When ZnGaPS in Pmm2 is calculated with HSE06+D3, the net magnetization is 0.00 μB/atom. We ran r²SCAN+U on CaCoOS in P63mc and found that its net magnetization is 0.00 μB/atom. When LaPa2O6 in Immm is calculated with hybrid DFT (HSE06) (remark: the magnetic order is undecided), the net magnetization is 0.00 μB/atom. When distrontium rhodate in I41/acd is calculated with DFT (r2SCAN) (remark: the magnetic order is undecided), the net magnetization is 0.14 μB/atom. We ran DFT (r2SCAN) on Y10Sn4C3 in I4/mmm and found that its net magnetization is 0.00 μB/atom. When ordered Cd0.5Zn0.5SiP2 in I-4 is calculated with DFT (r2SCAN), the net magnetization is 0.00 μB/atom. We ran DFT (r2SCAN) on LaTa3O9 in Pnma and found that its net magnetization is 0.00 μB/atom. We ran r²SCAN0 on Pd8Pt7RuF48 in R-3 (remark: the magnetic order is undecided) and found that its net magnetization is 0.28 μB/atom. We ran DFT (r2SCAN) on PbSi7 in P-43m and found that its net magnetization is 0.00 μB/atom. When Lu2V2O7 (Fd-3m) is measured, the saturation moment per atom is 0.169 μB (pyrochlore, 4.2 K). We ran r²SCAN+U+rVV10 on pyrochlore Lu2V2O7 and found that its net magnetization is 0.18 μB/atom. When BiMgVO5 in P21/c is calculated with r²SCAN+U, the net magnetization is 0.00 μB/atom. We ran hybrid DFT (HSE06) on In2Ga3P3S3 in Cm and found that its net magnetization is 0.00 μB/atom. When CsAu2Bi2 in C2/m is calculated with r²SCAN+rVV10, the net magnetization is 0.00 μB/atom. When strontium selenate in I41/a is calculated with DFT (r2SCAN), the net magnetization is 0.00 μB/atom. When Li2SrSnS4 in I-42m is calculated with DFT (r2SCAN), the net magnetization is 0.00 μB/atom. We ran DFT (r2SCAN) on Cu2CdSiTe2S2 in C2 and found that its net magnetization is 0.00 μB/atom.